Computed values

We ran DFT-LDA on Pb6S3SeTe2 (space group No. 12) and found that its heat of formation is -0.5 eV per atom. We ran GGA-PBE on RhCu2 (space group No. 139) and found that its heat of formation is 0.1 eV per atom.